regular network O atom close to the interface of amorphous SiO2 on amorphous InGaZnO4, 4.3 Å into the amorphous InGaZnO4 from interface 2, total charge +1, reaction: O-H → H on another O, sought towards the channel's middle
functional: HISS
remark: one path at one site in one model; not checked against measurements
Ea (forward): 0.42 eV

•Si≡O_3 centre near the polar-face 4H-SiC/SiO2 interface, 4.6 Å into the amorphous SiO2 from interface 1, the Si face, (0001), of 4H-SiC against SiO2, total charge 0, reaction: Si• + H2O → Si-OH + H
functional: HISS
remark: one path at one site in one model; a higher saddle may be missing; not checked against measurements
Ea (forward): 0.88 eV
reverse barrier: 1.48 eV

twofold-coordinated N with a dangling bond (bonded to two Si) near Si3N4/Al0.25Ga0.75N interfaces on polar Al0.25Ga0.75N faces, 5.5 Å into the amorphous Si3N4 from interface 1, the metal face, (0001), of Al0.25Ga0.75N against Si3N4, total charge 0, reaction: N• + H2 → N-H + H
functional: RPBE
remark: one path at one site in one model; the released atom ends up bonded, not free; the start is hardly a minimum; not checked against measurements
Ea (forward): 0.00 eV
total-energy change from initial to final state: -1.03 eV

three-coordinated Si defect (2 × N, 1 × O neighbors) near the interface of Si(001) with Si4O5N2, 1.9 Å into the amorphous Si4O5N2 from interface 1, total charge 0, reaction: Si-H + HF → Si-F + H2
functional: HISS
remark: one path at one site in one model; not checked against measurements
Ea (forward): 1.86 eV
reverse barrier: 2.84 eV
total-energy change from initial to final state: -0.99 eV

O vacancy near the interface of orthorhombic Hf0.5Zr0.5O2(100) on amorphous SiO2, 0.7 Å into the orthorhombic Hf0.5Zr0.5O2 from interface 1, total charge 0, reaction: the O vacancy + H2 → 2 H on its cations
functional: r2SCAN+rVV10
remark: one path at one site in one model; the start was held apart, and is no minimum; the H2 is bound to the site; a doubtful saddle; no saddle lies above both ends; more than one step, with one saddle converged; not checked against measurements
Ea (forward): 0.00 eV

O vacancy near the amorphous Al2O3/amorphous InGaZn4O7 interface, 2.2 Å into the amorphous InGaZn4O7 from interface 1, total charge +1, reaction: H in the O vacancy → the vacancy + H on a nearby anion
functional: DFT-r2SCAN
remark: one path at one site in one model; not checked against measurements
Ea (forward): 1.52 eV
reverse barrier: 1.57 eV
total-energy change from initial to final state: -0.05 eV

Ge dangling-bond defect of the Ge_2O≡Ge type near the interface of GeO2 on Ge(001), 0.9 Å into the Ge from interface 1, total charge 0, reaction: Ge-H + H2O → Ge-OH + H2
functional: HISS
remark: one path at one site in one model; an end point may not be fully relaxed; more than one step, with one saddle converged; the path dips below its start; not checked against measurements
Ea (forward): 1.23 eV

threefold-coordinated N with a dangling bond (bonded to two Si and one Ga) near Si3N4/GaN interfaces on polar GaN faces, 1.4 Å into the amorphous Si3N4 from interface 1, the Ga face, (0001), of GaN against Si3N4, total charge 0, reaction: N• + H2 → N-H + H
functional: HISS
remark: one path at one site in one model; the dangling bond's spin starts on another atom; not checked against measurements
Ea (forward): 0.70 eV
reverse barrier: 0.68 eV
total-energy change from initial to final state: 0.02 eV